Simulation summary

Compound  Symmetry  System  Theory  Remark  Result
Co$_{8}$Si  I4/mmm, tetragonal  -  r²SCAN  -  highest magnetic moment on any atom 1.86 μB; saturation magnetisation μ_0M_s 1.66 T; absolute DOS spin polarization at E$_{F}$ 53 %; energy change from FM to the most stable non-FM ordering 131 meV per magnetic atom
Sc$_{3}$Hf$_{6}$Ti$_{3}$AsTe$_{23}$  P31m, trigonal  -  r²SCAN  the magnetic order is undecided  highest magnetic moment on any atom 0.42 μB; saturation magnetisation μ_0M_s 0.00 T; absolute DOS spin polarization at E$_{F}$ 0.00 %; energy change from FM to the most stable non-FM ordering -2 meV per magnetic atom
Ge$_{2}$Ta$_{2}$O$_{9}$  C2/c, monoclinic  (110) surface plane  r²SCAN  -  specific surface energy 1.10 J m⁻²
In$_{2}$Rh$_{2}$O$_{7}$  Fd$\bar{3}$m, cubic  -  r²SCAN  -  cell volume per atom 11.2 Å³ per atom